Simulation summary

Formula, Symmetry, System, Functional, Remark, Result
(0001)-oriented α-quartz SiO2 taken from a bare surface of siloxane bridges to a loading of 0.7 adsorbed HBr per nm², -, "reaction HBr(g) → HBr(surface, split or whole), 1.44 nm² supercell", RPBE//r2SCAN+rVV10, "not checked against measurements; a rebuilt layer, which a real surface needn't reach", average reaction energy from zero to this coverage -0.61 eV
gaseous WCl5(C2H4), -, name: pentachloro(ethylene)tungsten, ωB97M-V//ωB97X-D3(BJ), not checked against measurements, EA_v 3.31 eV; AEA 3.61 eV; E(neutral) − E(anion) at the anion's equilibrium geometry 3.91 eV
In-Ga-O in the amorphous phase (In:Ga at. ratio 3:1), -, "O atom (bonded to 2 In and 1 Ga; 2.58 Å from the defect) at an O vacancy (charge +2; the missing O was bonded to 2 In and 2 Ga; nearest metals In at 2.2 Å, Ga at 2.4 Å, In at 2.5 Å, Ga at 2.6 Å and Ga at 3.4 Å)", HSE06 on r2SCAN geometries, such values missed their lab check; a learned potential made the glass; includes a lasting rearrangement of the glass, C_Q (e²qQ/h) of ¹⁷O 5.22 MHz
zinc-blende SiGe, -, "Cu at an interstitial site (Cu_i), an ordered alloy, charge 0, spin 1/2, about Td symmetry, nucleus: Si with 4 Ge at 2.40 Å, 7.21 Å from the atom with the most spin, mean of 4 alike", PBEsol on HSE06 geometries, "probably depends on the cell's size; rough, as it's sensitive to the k-mesh; the isotropic part lacks core polarization", ²⁹Si isotropic hf coupling (A_xx + A_yy + A_zz)/3 -8.93 MHz; ²⁹Si anisotropic hyperfine parameter b (with A∥ = a + 2b) -0.08 MHz
gaseous SbMe2(iPr), -, name: isopropyldimethylantimony, ωB97X-D3(BJ), -, vibrational zero-point energy 4.545 eV
amorphous In-Zn oxide (In:Zn = 1:3), -, "O atom (bonded to 4 Zn; 3.85 Å from the defect) at interstitial H (charge +1; as a hydroxyl; nearest metals Zn at 2.3 Å, In at 2.7 Å, Zn at 2.7 Å, Zn at 2.8 Å and In at 2.8 Å)", HSE06 on r2SCAN geometries, "such values missed their lab check; a learned potential made the glass; the sign means little, as η is near 1", C_Q (e²qQ/h) of ¹⁷O 2.12 MHz
gas-phase reaction HfI(NMe2)3 → Hf(NMe2)3 + I, -, -, PBE0-D3(BJ), not checked against measurements, bond-breaking enthalpy at 298 K 399.7 kJ/mol; ΔS_rxn at 298 K and 1 bar 141 J/(mol K)
gas-phase dissociative ionization e⁻ + GeHMe → GeMe⁺ + H + 2 e⁻, -, -, B2GP-PLYP-D3(BJ)//ωB97X-D3(BJ), not checked against measurements, 0 K thermochemical threshold energy 9.77 eV
"In-Ga-Zn oxide (amorphous, 2:2:1 metal atomic ratio)", -, "O atom (bonded to 1 In, 1 Ga and 2 Zn; 3.24 Å from the defect) at interstitial H (charge +1; as a hydroxyl; nearest metals Zn at 2.3 Å, Zn at 2.5 Å, In at 2.7 Å, Ga at 2.9 Å and Ga at 3.0 Å)", LAK on r2SCAN geometries, such values missed their lab check; a learned potential made the glass; includes a lasting rearrangement of the glass, C_Q (e²qQ/h) of ¹⁷O 1.85 MHz
4H-SiC, P63mc, "Fe on the Si site (Fe_Si), 4H polytype, charge +2, spin 1, on the hexagonal site of Si, about C3v symmetry, nucleus: Fe with 4 C at 1.91 Å, part of the defect and with the most spin", HSE06, "transition-metal guests' couplings missed their lab check; may be spin-contaminated; the orbital term is left out, and may be large", ⁵⁷Fe isotropic HFC constant -7.54 MHz; anisotropic ⁵⁷Fe hyperfine coupling constant b (A∥ = a + 2b) -0.01 MHz
clean Si(001)-2×1, -, "reaction Si2H6(g) → Si2H5* + H* (dissociative adsorption) at the two atoms of one dimer (bare Si and bare Si), 2.36 nm² cell", transition-state theory on HSE06-D3(BJ)//r2SCAN+rVV10, r2SCAN+rVV10 missed its lab check on barriers, "log10 of the number of barrier crossings per second per free site from the gas at 1 Torr, 600 °C 4.3; log10 of the number of barrier crossings per second per free site from the gas at 1 Torr, 800 °C 3.8; log10 of the number of barrier crossings per second per free site from the gas at 1 Torr, 1000 °C 3.5; log10(k/s⁻¹) from the adsorbed state at 400 °C 10.1; log10(k/s⁻¹) from the adsorbed state at 600 °C 10.4; log10(k/s⁻¹) from the adsorbed state at 800 °C 10.7"
rhombohedral perovskite LaAlO3, -, "F on the O site (F_O), q = +1", r2SCAN, -, Bader charge of one La atom 2.9 Å from the defect center 2.16 e; Bader charge of one O atom 3.5 Å from the defect center -1.55 e; average Bader charge of 2 O atoms 3.8 Å from the defect center -1.57 e
Ta, Im-3m, "jump of one solute Al atom into a neighboring Ta vacancy, 2.86 Å jump with fractional vector 0.5, 0.5, 0.5", LAK + a wind-force scattering model, the same calculation in r2SCAN missed its lab check; its sign is often wrong in transition metals, "electromigration wind-force coefficient K, Z*_wind × ρ, with j parallel to the jump vector (negative = force in the direction of electron flow) 51 μΩ-cm"
gas-phase dissociative ionization e⁻ + SbH2Et → SbHEt⁺ + H + 2 e⁻, -, -, r2SCAN-D4//ωB97X-D3(BJ), not checked against measurements, 0 K thermochemical threshold energy 10.51 eV
rutile GeO2, P42/mnm, "vacancy of Ge, charge -2, spin 1, about Ci symmetry, nucleus: Ge with 6 O at 1.85 to 1.90 Å, 1.9 Å from the atom with the most spin, mean of 2 alike", PBEsol on HSE06 geometries, -, nuclear quadrupole coupling constant C_Q of ⁷³Ge 10.5 MHz; N↑ − N↓ in the atom's Voronoi cell -0.007 electrons
gaseous InBr3(AsH3), -, -, PBE0-D3(BJ), -, "R(In-Br), central atom-ligand 2.467 Å; R(In-As), central atom-ligand 2.810 Å; intrinsic atomic orbital partial charge on the central indium 0.68 e; net Bader charge on the In center 1.40 e"
"P-doped silica glass (PSG, atomic P/Si = 1/8, Si32P4O74 supercell)", -, "reaction P=O + H2O → P(OH)-OH of one molecule with one P=O bond, at one 1.46 Å bond picked as typical, with the attacked P bonded to 4 O, and the double bond's O to 1 P", PBE0-D3(BJ) on r2SCAN+rVV10 geometries, the glass is a bond-switching model, "calculated electronic gap of the cell at k = 0 before the gas molecule enters 7.32 eV; calculated cell bandgap at the Γ point with the molecule adjacent, prior to reaction 7.25 eV; calculated supercell bandgap at the Γ point in the transition state 7.14 eV; calculated Γ-point band gap of the product supercell 7.35 eV"
"F-terminated rutile TiO2(110) with terminal and bridging fluorine densities of 5.2 and 5.2 nm⁻², respectively", -, "etch step *TiF2 + *O + HF(g) + HF(g) → *TiF2-F + *O-H + HF(g) (HF splitting its H-F bond over TiF2 and O, with a second HF as the proton's relay), initial bond lengths of one Ti at the site: Ti–O 1.86, 1.90, 1.90, 2.02 Å and Ti–F 1.97, 1.97 Å, 1.15 nm² cell", r2SCAN+rVV10, "sensitive to the slab's thickness; the surface is metastable, as it has a lower form", Bader charge of the reacting Ti at the TS 2.40 e; Bader charge of the reacting O at the TS -1.28 e
reaction Mo((CH3)3CN)2(CH3NCH2)(N(CH3)2)* → Mo((CH3)3CN)2(N(CH3)2)* + CH3NCH2* on Si-terminated tetragonal MoSi2(112), -, -, harmonic transition-state theory on optB88-vdW//rev-vdW-DF2, the same calculation in rev-vdW-DF2 missed its lab check on barriers, "decadic logarithm of the forward rate coefficient in s⁻¹ at 200 °C 10.1; decadic logarithm of the forward rate coefficient in s⁻¹ at 300 °C 10.6; decadic logarithm of the forward rate coefficient in s⁻¹ at 400 °C 11.0; 300 °C reverse rate constant per site at unit coverages, log10(k/s⁻¹) 0.5"
gas-phase dissociative electron attachment e⁻ + SiMe2(OH)2 → SiMe2(OH)⁻ + OH, -, -, ωB97M-V//ωB97X-D3(BJ), not checked against measurements, 0 K thermochemical threshold energy 4.79 eV
tetragonal TaAs (tantalum arsenide), I41md, "free-standing [110] NW (diameter 0.6 nm), 8 atoms/cell, cell formula Ta4As4", r2SCAN, -, fraction of bulk bonds broken in the ideal cut (bond cutoff 3.13 Å) 38 %; fraction of undercoordinated atoms in the ideal bulk-cut structure 100 %
non-crystalline Al2O3 layer over a non-crystalline SiO2 underlayer, -, Si atom (bonded to 3 O at 1.62 to 1.64 Å; 1.5 Å from the defect's centre; 5.5 Å into the amorphous SiO2 from the interface) at an O vacancy (charge 0; 5.9 Å into the amorphous SiO2 from the interface) in a stack, r2SCAN ΔSCF on HSE06 geometries, atoms' shifts narrowly missed their lab check; one small model of the interface; the frozen core made Si's shifts 12% too large in test molecules, Si 2p BE shift vs. the same atom without the defect -0.89 eV
the gas-phase ligand exchange WCl6 + SiH(CH3)3 → WHCl5 + SiCl(CH3)3, -, -, PBE0-D3(BJ)//ωB97X-D3(BJ), "not checked against measurements; part of the path wasn't followed, so the barrier may be higher", "enthalpy of activation at 298 K (singlet pathway, from separated reactants) 49.9 kJ/mol"
wurtzite AlN with 8.33% Ca and 8.33% Hf on the cation sublattice, -, "(0001) growth plane, +1% biaxial strain, one quasi-random Al40Ca4Hf4N48 simulation cell, free of domain walls", r2SCAN, the same calculation in r2SCAN+rVV10 missed its lab check, "d33,f along the film normal 7.17 pm/V"